Calculated properties

- monoclinic HfO2, missing O atom next to La on the Hf site, on O bonded to 3 Hf at 2.08 Å on average, magnetization 0 μB per cell at charge +1 and 1 μB per cell at charge 0: DD-r2SCAN (+1/0) defect level above the top of the valence band 4.37 eV, (+1/0) defect level below the bottom of the conduction band 2.21 eV